Simulation summary

| crystal | space group | method | result | observed |
|---|---|---|---|---|
| Sr2TeF2 | I4/mmm | r²SCAN | density 4.96 g/cm³; energy above competing phases 16 meV/atom; cohesive energy 4.87 eV/atom | - |
| RhCu₈ | I4/mmm, No. 139 | PBEsol | density 9.72 g/cm³; energy above competing phases 16 meV/atom; states at Fermi level 0.42 per eV per atom | - |
| BaAl(BO3)F2 | P63/m | r²SCAN | density 4.47 g/cm³; energy above competing phases -21 meV/atom; cohesive energy 6.21 eV/atom | - |
| pyrochlore Tb₂Zr₂O₇ | - | r²SCAN | density 7.01 g/cm³; energy above competing phases 40 meV/atom | - |
| BaSrDyBiO₆ | F-43m, No. 216 | r²SCAN | density 7.35 g/cm³; energy above competing phases 53 meV/atom | - |
| NaMnVO₄ | Pnma, No. 62 | r2SCAN+U | density 3.70 g/cm³; energy above competing phases -14 meV/atom | - |
| LaCu3Fe4O12 | Im-3 | r2SCAN+U | density 6.04 g/cm³; energy above competing phases 23 meV/atom | - |
| CaMoO₄ | F-43m, No. 216 | r²SCAN | density 1.71 g/cm³; energy above competing phases 183 meV/atom; cohesive energy 5.75 eV/atom | CaMoO4 (I41/a): density = 4.255 g/cm³ (single crystal, 298 K) |